ωB97X-D3(BJ) gives gaseous Mo(NtBu)2Cl2⁻ (doublet, anion of: bis(tert-butylimido)dichloromolybdenum) a q_Hirshfeld(Mo) of 0.57 e, a least positive Hirshfeld charge on one tert-butylimido ligand of -0.41 e, a most positive Hirshfeld charge on one tert-butylimido ligand of -0.36 e, a Hirshfeld (stockholder) charge of each Cl atom of -0.40 e, a Hirshfeld spin population ρ_spin(Mo) of 0.83 and a lowest Hirshfeld spin population on one tert-butylimido ligand of 0.00.

ωB97X-D3(BJ) gives gaseous Mo(O2CH)2⁻ (sextet, rearranged, anion of: bis(formato)molybdenum) (remark: a ground state's spin is unsure) a q_Hirshfeld(Mo) of 0.21 e and a Hirshfeld spin population ρ_spin(Mo) of 4.68.

ωB97X-D3(BJ) gives gaseous Mo(EtCp)(CO)2⁺ (singlet, rearranged, cation of: dicarbonyl(ethylcyclopentadienyl)molybdenum) (remark: a ground state's spin is unsure) a q_Hirshfeld(Mo) of 0.50 e.

ωB97X-D3(BJ) predicts that gaseous Mo(NH2)2 (name: diamidomolybdenum) has a q_Hirshfeld(Mo) of 0.42 e, a Hirshfeld q(NH2) per ligand of -0.21 e, a Hirshfeld spin population ρ_spin(Mo) of 3.81 and a Hirshfeld spin population ρ_s of each NH₂ ligand of 0.09.

ωB97X-D3(BJ) gives gaseous Mo(iPrCp)2H2 (name: dihydridobis(isopropylcyclopentadienyl)molybdenum) a q_Hirshfeld(Mo) of 0.35 e, a Hirshfeld charge on each isopropylcyclopentadienyl ligand of -0.07 e, a q_min (Hirshfeld, one terminal H on central Mo) of -0.11 e and a highest Hirshfeld atomic charge of a terminal hydrogen bound to the central molybdenum of -0.09 e.

ωB97X-D3(BJ) predicts that gaseous MoO2S (name: dioxosulfidomolybdenum) has a q_Hirshfeld(Mo) of 0.96 e, a Hirshfeld (stockholder) charge of each O atom of -0.34 e and a q_Hirshfeld(S) of -0.27 e.

ωB97X-D3(BJ) gives gaseous Mo(C2H4)⁻ (quartet, anion of: (ethylene)molybdenum) (remark: a ground state's spin is unsure) a q_Hirshfeld(Mo) of -0.42 e, a Hirshfeld charge on the C2H4 ligand of -0.57 e, a Hirshfeld spin population ρ_spin(Mo) of 2.97 and a Hirshfeld spin population on the ethylene ligand of 0.03.

ωB97X-D3(BJ) predicts that gaseous MoOF2⁺ (doublet, cation of: difluorooxomolybdenum) has a q_Hirshfeld(Mo) of 1.36 e, a q_Hirshfeld(O) of -0.13 e, a Hirshfeld (stockholder) charge of each F atom of -0.12 e, a Hirshfeld spin population ρ_spin(Mo) of 0.93, a Hirshfeld spin population ρ_spin(O) of -0.01 and a Hirshfeld spin population per F atom of 0.04.

ωB97X-D3(BJ) predicts that gaseous Mo(C6H6)(CO)⁺ (doublet, cation of: (benzene)(carbonyl)molybdenum) has a q_Hirshfeld(Mo) of 0.62 e, a Hirshfeld charge on the benzene ligand of 0.35 e, a total Hirshfeld charge of the carbon monoxide ligand of 0.03 e, a Hirshfeld spin population ρ_spin(Mo) of 0.85, a Hirshfeld spin population on the benzene ligand of 0.15 and a Hirshfeld spin on the bound CO of 0.00.

ωB97X-D3(BJ) predicts that gaseous Mo(CO)5 (name: pentacarbonylmolybdenum) has a q_Hirshfeld(Mo) of 0.30 e, a min. signed Hirshfeld charge on one CO ligand of -0.12 e and a maximum Hirshfeld ligand charge q_max(CO) of -0.04 e.

ωB97X-D3(BJ) predicts that gaseous Mo(CO)4(NMe3)⁺ (doublet, rearranged, cation of: tetracarbonyl(trimethylamine)molybdenum) has a q_Hirshfeld(Mo) of 0.37 e and a Hirshfeld spin population ρ_spin(Mo) of 0.68.

ωB97X-D3(BJ) predicts that gaseous MoS2 (name: molybdenum disulfide) has a q_Hirshfeld(Mo) of 0.53 e, a Hirshfeld (stockholder) charge of each S atom of -0.26 e, a Hirshfeld spin population ρ_spin(Mo) of 2.00 and a Hirshfeld spin population per S atom of 0.00.

ωB97X-D3(BJ) predicts that gaseous MoOS2⁺ (doublet, rearranged, cation of: oxodisulfidomolybdenum) has a q_Hirshfeld(Mo) of 0.98 e, a q_Hirshfeld(O) of -0.22 e, a Hirshfeld (stockholder) charge of each S atom of 0.12 e, a Hirshfeld spin population ρ_spin(Mo) of 1.54, a Hirshfeld spin population ρ_spin(O) of 0.00 and a Hirshfeld spin population per S atom of -0.27.

ωB97X-D3(BJ) predicts that gaseous Mo(MeCp)(CO)⁺ (triplet, cation of: carbonyl(methylcyclopentadienyl)molybdenum) has a q_Hirshfeld(Mo) of 0.66 e, a net charge on the methylcyclopentadienyl ligand from Hirshfeld population analysis of 0.29 e, a total Hirshfeld charge of the carbon monoxide ligand of 0.05 e, a Hirshfeld spin population ρ_spin(Mo) of 1.73, an integrated Hirshfeld spin density on the methylcyclopentadienyl ligand of 0.15 and a Hirshfeld spin on the bound CO of 0.12.

ωB97X-D3(BJ) gives gaseous MoCpBr⁺ (quartet, cation of: bromo(cyclopentadienyl)molybdenum) a q_Hirshfeld(Mo) of 0.72 e, a Hirshfeld charge of the cyclopentadienyl ligand of 0.35 e, a q_Hirshfeld(Br) of -0.07 e, a Hirshfeld spin population ρ_spin(Mo) of 2.74, a Hirshfeld spin population of the cyclopentadienyl (Cp) group of 0.21 and a Hirshfeld spin population ρ_spin(Br) of 0.04.

ωB97X-D3(BJ) predicts that gaseous MoCl5(OMe2)⁺ (singlet, cation of: pentachloro(dimethyl ether)molybdenum) has a q_Hirshfeld(Mo) of 0.78 e, a minimum Hirshfeld charge on a single Cl atom of -0.02 e, a max. Hirshfeld charge on one Cl atom of 0.07 e and a Hirshfeld charge on the dimethyl ether ligand of 0.25 e.